Computed values

Q: What does HSE06 give for AuSiAs (space group R3m)?
A: The calculated smallest direct gap is 1.96 eV.

Task: estimate the r2SCANh result for PtSiS (space group P213).
Answer: calculated smallest direct gap 2.31 eV, crystallographic density D_x 8.73 g/cm3 and E_compound − E_competing phases 38 meV atom⁻¹

Q: What does HSE06 give for Bi2S3 (space group P63mc)?
A: The calculated smallest direct gap is 1.30 eV.
Measurements on Bi2S3 (Pnma) find a smallest direct gap of 1.7 eV (electrodeposited film).

Task: estimate the HSE06 result for Gd₂Hf₄O₁₁ (space group Cm).
Answer: calculated smallest direct gap 6.12 eV and calculated E_gap with SO coupling 5.89 eV

Task: estimate the HSE06 result for BaCu2SiTe4 (space group Cc).
Answer: calculated smallest direct gap 1.35 eV

Task: estimate the HSE06 result for α-P₃N₅ (space group C2/c).
Answer: calculated smallest direct gap 5.33 eV

Q: What does r2SCAN+U give for V2P2O7 (space group C2/c)?
A: The calculated smallest direct gap is 3.31 eV.

Q: What does HSE06 give for CaAl3(NO2)F12 (space group R-3m)?
A: The calculated smallest direct gap is 5.42 eV.

Q: What does HSE06 give for SnGeTe₂ (space group Pm)?
A: The calculated smallest direct gap is 0.25 eV.

Q: What does HSE06 give for NbSbO₅ (space group Cmcm)?
A: The calculated smallest direct gap is 4.34 eV, the calculated E_gap with SO coupling is 4.10 eV, the crystallographic density D_x is 5.15 g/cm3 and the E_compound − E_competing phases is 13 meV atom⁻¹.

Task: estimate the HSE06 result for NaB₇PO₂N₇F₂ (space group P1̄).
Answer: calculated smallest direct gap 5.91 eV

Q: What does HSE06 give for K2MgTe2 (space group Ibam)?
A: The calculated smallest direct gap is 3.41 eV.